{"compound": "WHfS4", "space_group": "P-6m2", "method": "TASK", "density of states within about 0.2 eV of the Fermi energy [states/eV per atom]": 0.172}
{"compound": "CaGa2Sb2O7", "space_group": "R32", "method": "HISS", "computed lowest direct bandgap [eV]": 5.064}
{"compound": "Be2SrAs2", "space_group": "P-3m1", "method": "HSE12", "atomic volume [Å^3/atom]": 19}
{"compound": "ordered PbSe0.6Te0.4", "space_group": "C2/m", "method": "HISS+SOC", "computed electronic band gap [eV]": 0.3}
{"compound": "Rh10SnPb", "space_group": "C2/m", "method": "hybrid DFT (HSE06)", "computed electronic band gap [eV]": 0.0}
{"compound": "HHgCl3", "space_group": "P-1", "system": "at 3 GPa", "method": "PET-MAD-S 1.6+D3(BJ) (machine-learned potential)", "atomic volume [Å^3/atom]": 21}
{"compound": "VF5", "space_group": "P4/n", "system": "pressurized to 1.5 GPa", "method": "vdW-DF2", "lowest optical-branch frequency at the BZ center (negative for an imaginary mode) [cm-1]": 64.67}
{"compound": "Hf2Te2Se5S3", "space_group": "P1", "method": "r²SCAN+D3(BJ)", "ρ [g cm⁻³]": 5.964, "⟨d_NN⟩ [Å]": 2.620, "unit cell dimension a [Å]": 7.164, "b-axis length [Å]": 7.212, "unit cell dimension c [Å]": 7.553, "Se–neighbour distance averaged over the 3 closest atoms [Å]": 2.732}
{"compound": "Ba3CdTa2O9", "space_group": "P-3m1", "method": "GW (G0W0 from r²SCAN)", "computed lowest direct bandgap [eV]": 5.489}
{"compound": "ordered Ga2P0.5Sb0.5Bi", "space_group": "R3m", "method": "DFT-LDA", "atomic volume [Å^3/atom]": 27}
{"compound": "PtAu2Cu9", "space_group": "P-3m1", "method": "r²SCAN+SOC", "atomic volume [Å^3/atom]": 13}
{"compound": "Ag2GaBO4", "space_group": "I-4", "method": "DFT (PBEsol)", "arithmetic mean of the Voigt and Reuss shear moduli [GPa]": 24.38, "isotropic Young's modulus in the Voigt–Reuss–Hill (VRH) scheme [GPa]": 69.45, "c11 [GPa]": 204.2, "c12 [GPa]": 137.0, "c13 [GPa]": 135.1}